Calculated properties

Formula; Method; Interatomic distance from lead to the nitrogen atom of the leaving ligand in the reactant [Å]; Total Mayer-Wiberg bond order to the leaving ligand; Relaxed force constant of the cleaved bond, before cleavage [N/m]; Atoms-in-molecules (AIM) charge on the leaving ligand in the reactant [e]; Vertical electronic dissociation energy (unrelaxed fragments) [kJ/mol]
gas-phase reaction Pb(NH2)4 → Pb(NH2)3 + NH2; PBE0-D3(BJ); 2.130; 0.80; 210; -0.43; 236